First-principles data

Compound & System & Functional & Remark & net growth per cycle (GPC) of Mo at 400 °C [atoms/nm²] \\
\hline
Mo(C6H6)(CO)3 + O3 + H2 thermal ALD of Mo on an Mo(110) substrate, reactants dosed in the order listed & doses: 10 Pa for 2 s then 100 Pa for 10 s then 100 Pa for 10 s, with 5 s purges & a mean-field microkinetic model on r2SCAN+rVV10//rev-vdW-DF2 (worse than guessing on published processes) & this model missed its lab check; the model has no sink for the precursor's carbon, so any that stays limits growth; saturation is unsure, as dense layers rebuild the surface; self-limited growth, with solid MoO2 favoured; the precursor alone deposits more if its residues can form a compound & 3.9 \\